ZrGeO₄ (P2₁) by GGA-PBE (remark: doubtful) -> direction-averaged hole mass mh (harmonic mean) 3.377 mₑ
Mg₂CdZnO₄ (Pm), +2.25% shear strain between [001] and [010] by AM05 (remark: doubtful) -> direction-averaged hole mass mh (harmonic mean) 0.729 mₑ